Computed values

Within GGA-PBEsol, a (100) slab of tetragonal ThOSe (thorium oxyselenide) (space group No. 129) (slab thickness = 4.0 Å) is found to have a surface energy of 0.65 J/m².
Within r²SCAN, P substituting for N (next to 6 Nb) in TaNb3N4 (space group Cm) (1 in 12) is found to have a substitution energy of 2.83 eV.
The (11-20) surface of InGaAlP3 (space group P3m1) (4.0 Å film) was studied in GGA-PBE, where its theoretical band gap equals 2.03 eV.
Within GGA-PBE, a (11-20) slab of trigonal CuLiCl2 (space group No. 156) (slab thickness = 5.8 Å) is found to have an ionization potential of 5.32 eV.
Within rSCAN, the (010) surface of Al3AsSb2 (space group Imm2) (12.7 Å film) is found to have an electron affinity of 4.24 eV.
The V_N⁰ defect (next to 3 B and 1 Ga) in trigonal GaBN2 (space group No. 156) (36-atom host supercell, chemical potentials taken from the elemental phases) was studied in r²SCAN, where its defect formation energy equals 4.22 eV.
A (110) slab of tiemannite (mercury selenide) (slab thickness = 15.5 Å) was studied in GGA-PBEsol, where its ionization potential equals 5.31 eV. As measured, HgSe (F-43m) has an ionisation energy of 5.8 eV (photoelectric threshold).
A (10-10) slab of hexagonal SnMgNa2 (space group No. 194) (slab thickness = 13.0 Å) was studied in GGA-PBE, where its work function equals 3.27 eV.
A nanosheet of monoclinic VF4 (vanadium tetrafluoride) (space group No. 14) (2 monolayers) was studied in r2SCAN+D3(BJ), where its cleavage energy equals 0.24 J/m².
Within PBE+D3(BJ), a nanosheet of trigonal ordered GaSe0.5S0.5 (space group No. 156) (1-layer) is found to have a theoretical band gap of 2.24 eV.
monoclinic Si2GeO6 (space group No. 5) was studied in DFT-LDA, where its mean electron mass equals 0.52 electron masses.
Within rev-vdW-DF2, a (100) slab of tetragonal NbP (niobium phosphide) (space group No. 109) (slab thickness = 10.0 Å) (remark: doubtful: it includes the strain energy of another functional's geometry) is found to have a surface energy of 2.94 J/m².